Q: What does r2SCAN molecular dynamics give for the recoil ejection of F from the surface of fluorinated anatase TiO2(101), with 5.2 terminal F and 5.2 bridging F per nm² (6.392 eV F recoil perpendicular to and away from the surface, outermost site, 1 F–Ti surface bond, cell area 1.16 nm², 0 K, one run)?
A: The increase in potential energy at t = 7.02 fs is 1.68 eV, the increase in potential energy at t = 15.72 fs is 3.47 eV, the increase in potential energy at t = 27.25 fs is 4.67 eV, the increase in potential energy at t = 39.7 fs is 5.15 eV and the increase in potential energy at t = 57.43 fs is 5.27 eV.

Task: estimate the r2SCAN molecular dynamics result for the recoil ejection of S from the surface of initially bare Mo(110), then modified (added S: 14.3 per nm²) (kick along the outward normal to the S atom, which has 1 S-Mo bond to the surface and is outermost, 0.84 nm² cell at 0 K, one trajectory after a recoil of 6.231 eV).
Answer: increase in potential energy at t = 127.18 fs 5.21 eV